Computed values

compound & symmetry & system & theory & remark & result \\
\hline
orthorhombic K$_2$BC$_3$N$_3$ & No. 43 & P replacing N (5-fold site), substituted fraction x = 1/12 & HSE06 hybrid DFT & - & substitution energy 2.01 eV \\
tetragonal Al$_3$Pd$_2$Nb(101) slab & No. 123 & d$_{slab}$ = 14.1 Å & r2SCAN meta-GGA & - & mean NN distance 2.604 Å; geometric slab thickness excluding atomic radii 13.16 Å; minimum interatomic distance 2.500 Å \\
tetragonal Ag$_2$Ba$_2$SeTeF$_2$ & No. 99 & Br replacing Se, substituted fraction x = 1/4 & r2SCAN meta-GGA & - & calculated maximum gap around the Fermi energy 1.556 eV; calculated occupied-unoccupied gap 0.000 eV \\
AuBi2As & - & (11-20) film, about 10 Å thick (on the ordered crystal's own axes), with Ni for the outermost Au & DFT-LDA & - & workfunction 4.44 eV \\
NaMnO4 & P21/c & neutral Mn vacancy, 24-atom cell, from the pure elements & SCAN+rVV10 & doubtful: it includes the strain energy of another functional's geometry & formation enthalpy 6.63 eV \\
tetragonal AgBa$_2$O$_4$(001) slab & No. 139 & d$_{slab}$ = 19.3 Å & HSE06 hybrid DFT & - & workfunction 3.68 eV \\
tetragonal NiVSrAs$_2$ & No. 119 & - & PBEsol+DMFT & - & largest screened d-shell local moment in the paramagnetic phase 1.008 Bohr magnetons; largest instantaneous d-shell moment m$_{inst}$ 2.132 Bohr magnetons \\
Ta8Pt & I4/mmm & neutral Ta vacancy (14-fold site), 27-atom cell & r2SCAN meta-GGA & - & average displacement of first-nearest-neighbor atoms away from the defect site -0.029 Å; maximum atomic displacement in the host lattice 0.173 Å \\